r2SCAN gives an In atom (bonded to 5 O; 3.91 Å from the defect) at an O vacancy holding one H (charge -1; as H on metal; the missing O was bonded to 1 In, 1 Ga and 1 Zn; nearest metals Zn at 1.5 Å, Ga at 2.0 Å, In at 2.8 Å, In at 3.2 Å and Ga at 3.3 Å) in amorphous InGaZnO4 (cooled at 270 K/ps) (remark: such values missed their lab check, which had only other elements; a learned potential made the glass; it may ionize in a larger cell; metals trap two of the electrons, and in HSE06 such forms are almost never as stable as charge +1) a ¹¹⁵In NQCC (C_Q) of -250 MHz and a quadrupolar asymmetry parameter ηQ of 0.60.